DFT results

Q: What does r²SCAN+rVV10 give for cubic ZrO2 (111) grown on WS2 monolayer (remark: an idealized interface; this method failed its lab check)?
A: The high-frequency (clamped-ion) inverse interface capacitance is 10.3 m²/F and the EOT increase with ions held fixed is 3.6 Å.